Computed values

PBEsol on HSE06 geometries gives the (Mg_Zr–Si_Zr) defect complex in monoclinic zirconium(IV) oxide [P21/c] (charge -1, spin 1/2, about C1 symmetry, nucleus: Zr with 7 O at 2.09 to 2.19 Å, 2.09 Å from the atom with the most spin) (remark: this charge is never the stable one; the isotropic part lacks core polarization) a b(⁹¹Zr) (axial hf coupling, A∥ = a + 2b) of 0.26 MHz.